Calculated properties

With HISS, we obtain for a near-interface oxygen vacancy in the a-HfO2/a-InGaZn4O7 stack with 2 La substituted for 2 Hf next to the vacancy (0.2 Å deep in a-HfO2, measured from interface 1) (remark: one site in one model; the defect moves or rebonds away from this site; a lower structure may be missing; a hybrid's energy for a metal is a doubtful reference; not checked against measurements) a passivation reaction energy (negative if exothermic) exchanging atoms with double hcp La and hcp Hf (Fermi level at mid-gap of amorphous InGaZn4O7) of 5.29 eV.